With DFT (r2SCAN), we obtain for CaNiRuB2 (I-4m2) a nearest neighbours (Ni–B) of 2.04 Å, a nearest neighbours (Ru–B) of 2.04 Å and a nearest neighbours (Ca–B) of 3.09 Å.
Calculations on Nb1 O6 Sr1 Te1 (P3̄1c) with DFT (r2SCAN) yield a nearest neighbours (Nb–O) of 2.01 Å, a nearest neighbours (Te–O) of 2.02 Å and a nearest neighbours (Sr–O) of 2.58 Å.
With DFT (r2SCAN), we obtain for V₄MnAl intermetallic (C2/m) a nearest neighbours (V–V) of 2.50 Å, a nearest neighbours (V–Mn) of 2.52 Å and a nearest neighbours (Mn–Al) of 2.61 Å.
With r²SCAN+rVV10, we obtain for C₁₂H₁₈N₄NiO₃ (P1̄) a nearest neighbours (H–O) of 0.97 Å, a nearest neighbours (H–C) of 1.09 Å, a nearest neighbours (C–O) of 1.25 Å, a nearest neighbours (N–C) of 1.29 Å and a nearest neighbours (N–Ni) of 1.82 Å.